Hf₂TiCrN₄ (Imma), Imma ordering, 46% unlike pairs by r²SCAN -> net magnetization 0.3 μB/atom
NiO (R-3m) by TM -> net magnetization 0.0 μB/atom
EuZnBi (P6₃/mmc) by HSE -> net magnetization 2.4 μB/atom
MoFe₃B₄ (Cc) by optPBE-vdW -> net magnetization 0.6 μB/atom
FeBi₃O₇ (C222₁) by GGA-PBEsol (remark: not the ground state) -> net magnetization 0.3 μB/atom
VOCl, nanosheet by LDA -> net magnetization 0.7 μB/atom
Rb₂TlTb₃S₆ (C2/m), at a pressure of 1 GPa by GGA-PBEsol -> net magnetization 1.5 μB/atom
Fe₃B (Pnma), (010) plane strained biaxially by -1% by HSE -> net magnetization 1.9 μB/atom